DFT results

At the r²SCAN+rVV10 level, a ThSe(100)/cubic CdS(110) junction, lattice match 2 (remark: this method failed a lab check: work of separation) shows a work of separation of 1.09 J/m^2.